The (0001) surface of Ni2Bi3 [R-3c] (no spin) was studied in DFT-r2SCAN, where its surface energy per unit area equals 0.21 J/m².

Within DFT-r2SCAN, the (211) surface of HfZrZn2 [Fm-3m] is found to have a surface energy per unit area of 1.97 J/m².

The (010) surface of MgCuAl2 [Cmcm] was studied in DFT-r2SCAN, where its surface energy per unit area equals 1.15 J/m².

A (111)-oriented surface of Pr₂HoSi₂ [P4/mbm, No. 127] was studied in DFT-r2SCAN, where its surface energy per unit area equals 1.25 J/m².

A (10-10)-oriented surface of Mn5Si3-type Zr₅Si₃ was studied in DFT-r2SCAN, where its surface energy per unit area equals 2.16 J/m².

The (10-11) surface of Sc3Mg2Os [P-3m1] was studied in DFT-r2SCAN, where its surface energy per unit area equals 1.24 J/m².

The (102) surface of MgTi2N3 [Pnma] was studied in DFT-r2SCAN, where its surface energy per unit area equals 1.51 J/m².

A (110)-oriented surface of ZrTiAs [I4/mmm, No. 139] was studied in DFT-r2SCAN, where its surface energy per unit area equals 1.82 J/m².

Within DFT-r2SCAN, a (11-20)-oriented surface of PtCu₆ [R-3m, No. 166] is found to have a surface energy per unit area of 1.61 J/m².

A (211)-oriented surface of cubic pyrochlore Ca₂Ta₂O₇ was studied in DFT-r2SCAN, where its surface energy per unit area equals 1.79 J/m².

Within r2SCAN+rVV10, a (123)-oriented surface of Ca₃Ni₂Ga₉ [Immm, No. 71] (spin polarization neglected) is found to have a surface energy per unit area of 1.16 J/m².

A (10-2)-oriented surface of LaP₅ [P2₁/m, No. 11] was studied in DFT-r2SCAN, where its surface energy per unit area equals 0.69 J/m².

A (311)-oriented surface of full-Heusler Ni₂ZrGa (spin polarization neglected) was studied in r2SCAN+rVV10, where its surface energy per unit area equals 2.26 J/m².

Within DFT-r2SCAN, the (111) surface of Ca2MgSi2O7 [P-421m] is found to have a surface energy per unit area of 1.14 J/m².

A (11-21)-oriented surface of HoGa₂ [P6/mmm, No. 191] was studied in DFT-r2SCAN, where its surface energy per unit area equals 1.39 J/m².

Within DFT-r2SCAN, a (110)-oriented surface of Rh₂Ga₅ [C2/c, No. 15] is found to have a surface energy per unit area of 1.03 J/m².